At the ωB97X-D3(BJ) level, gaseous ZrF4(NHMe2)⁺ (doublet, in loosely held pieces, cation of: (dimethylamine)tetrafluorozirconium) shows a q_Hirshfeld(Zr) of 1.10 e, a min. signed Hirshfeld charge on one F atom of -0.25 e, a most positive fluorine Hirshfeld atomic charge of -0.24 e, a spin population (Hirshfeld) of the zirconium atom of 0.00 and a Hirshfeld ρs per F atom of 0.00. According to ωB97X-D3(BJ), gaseous ZrI2⁺ (doublet, cation of: zirconium diiodide) has a q_Hirshfeld(Zr) of 0.82 e, a partial charge per I atom (Hirshfeld) of 0.09 e, a spin population (Hirshfeld) of the zirconium atom of 1.00 and a Hirshfeld ρs per I atom of 0.00. According to ωB97X-D3(BJ), gaseous ZrCpBr⁺ (doublet, cation of: bromo(cyclopentadienyl)zirconium) has a q_Hirshfeld(Zr) of 0.89 e, a charge on the Cp moiety from Hirshfeld population analysis of 0.23 e, a q_Hirshfeld(Br) of -0.12 e, a spin population (Hirshfeld) of the zirconium atom of 0.87, an integrated spin density on the cyclopentadienyl moiety (Hirshfeld partitioning) of 0.12 and a spin population (Hirshfeld) of the bromine atom of 0.01. At the ωB97X-D3(BJ) level, gaseous ZrF4(NCMe)⁺ (doublet, rearranged, cation of: (acetonitrile)tetrafluorozirconium) shows a q_Hirshfeld(Zr) of 1.18 e, a min. signed Hirshfeld charge on one F atom of -0.21 e, a most positive fluorine Hirshfeld atomic charge of 0.04 e, a spin population (Hirshfeld) of the zirconium atom of 0.05, a minimum Hirshfeld atomic spin population ρs(F) of 0.01 and a highest Hirshfeld spin population among the fluorine atoms of 0.04. At the ωB97X-D3(BJ) level, gaseous Zr(OMe)3⁻ (singlet, anion of: trimethoxozirconium) shows a q_Hirshfeld(Zr) of 0.09 e and a partial charge on each coordinated methoxy group in the Hirshfeld scheme of -0.36 e. According to ωB97X-D3(BJ), gaseous ZrCl2(NMe2)2 (name: dichlorobis(dimethylamido)zirconium) has a q_Hirshfeld(Zr) of 0.62 e, a min. signed Hirshfeld charge on one Cl atom of -0.26 e, a most positive chlorine Hirshfeld atomic charge of -0.24 e and a Hirshfeld charge q(NMe2) of each dimethylamido ligand of -0.06 e. According to ωB97X-D3(BJ), gaseous ZrCl3(acac) (name: (acetylacetonato)trichlorozirconium) has a q_Hirshfeld(Zr) of 0.64 e, a min. signed Hirshfeld charge on one Cl atom of -0.24 e, a most positive chlorine Hirshfeld atomic charge of -0.21 e and a Hirshfeld fragment charge q(acac) of 0.01 e. At the ωB97X-D3(BJ) level, gaseous Zr(OH)⁻ (triplet, anion of: hydroxozirconium) shows a q_Hirshfeld(Zr) of -0.67 e, a net Hirshfeld charge of the hydroxide ligand of -0.33 e, a spin population (Hirshfeld) of the zirconium atom of 1.97 and a Hirshfeld ρs(OH ligand) of 0.03. At the ωB97X-D3(BJ) level, gaseous ZrF4(NH3)⁻ (doublet, anion of: amminetetrafluorozirconium) (remark: the ion is at best metastable) shows a q_Hirshfeld(Zr) of 0.37 e, a min. signed Hirshfeld charge on one F atom of -0.38 e, a most positive fluorine Hirshfeld atomic charge of -0.36 e, an ammine ligand charge (Hirshfeld) of 0.12 e, a spin population (Hirshfeld) of the zirconium atom of 0.81 and a minimum Hirshfeld atomic spin population ρs(F) of 0.01. At the ωB97X-D3(BJ) level, gaseous Zr(vinyl)4 (name: tetravinylzirconium) shows a q_Hirshfeld(Zr) of 0.58 e and a Hirshfeld charge on each vinyl ligand of -0.14 e. According to ωB97X-D3(BJ), gaseous ZrFCl2 (name: dichlorofluorozirconium) has a q_Hirshfeld(Zr) of 0.68 e, a q_Hirshfeld(F) of -0.26 e, a partial charge per Cl atom (Hirshfeld) of -0.21 e, a spin population (Hirshfeld) of the zirconium atom of 0.96, a spin population (Hirshfeld) of the fluorine atom of 0.01 and a Hirshfeld ρs per Cl atom of 0.01. At the ωB97X-D3(BJ) level, gaseous ZrCp(OH) (name: (cyclopentadienyl)(hydroxo)zirconium) shows a q_Hirshfeld(Zr) of 0.38 e, a charge on the Cp moiety from Hirshfeld population analysis of -0.12 e, a net Hirshfeld charge of the hydroxide ligand of -0.25 e, a spin population (Hirshfeld) of the zirconium atom of 1.74, an integrated spin density on the cyclopentadienyl moiety (Hirshfeld partitioning) of 0.23 and a Hirshfeld ρs(OH ligand) of 0.03. According to ωB97X-D3(BJ), gaseous ZrCl3(OPh)⁺ (doublet, cation of: trichloro(phenoxo)zirconium) has a q_Hirshfeld(Zr) of 0.76 e, a partial charge per Cl atom (Hirshfeld) of -0.10 e, a Hirshfeld charge on the phenoxo ligand of 0.57 e, a spin population (Hirshfeld) of the zirconium atom of 0.02, a Hirshfeld ρs per Cl atom of 0.01 and a Hirshfeld spin population on the phenoxo ligand of 0.97. At the ωB97X-D3(BJ) level, gaseous ZrCl3(StBu)⁺ (doublet, cation of: (tert-butanethiolato)trichlorozirconium) shows a q_Hirshfeld(Zr) of 0.67 e, a min. signed Hirshfeld charge on one Cl atom of -0.09 e, a most positive chlorine Hirshfeld atomic charge of -0.07 e, a Hirshfeld charge on the tert-butanethiolato ligand of 0.57 e, a spin population (Hirshfeld) of the zirconium atom of 0.04 and a minimum Hirshfeld atomic spin population ρs(Cl) of 0.00. At the ωB97X-D3(BJ) level, gaseous ZrF4(OH2)⁺ (doublet, in loosely held pieces, cation of: aquatetrafluorozirconium) (remark: DFT may falsely share the charge between the ion's pieces) shows a q_Hirshfeld(Zr) of 1.19 e, a min. signed Hirshfeld charge on one F atom of -0.21 e, a most positive fluorine Hirshfeld atomic charge of -0.14 e, a spin population (Hirshfeld) of the zirconium atom of 0.00 and a Hirshfeld ρs per F atom of 0.00. At the ωB97X-D3(BJ) level, gaseous Zr(NH2)⁺ (triplet, cation of: amidozirconium) shows a q_Hirshfeld(Zr) of 1.00 e, a Hirshfeld fragment charge of the amide (NH2) ligand of 0.00 e, a spin population (Hirshfeld) of the zirconium atom of 1.98 and a Hirshfeld-integrated spin density on the amide (NH2) ligand of 0.02.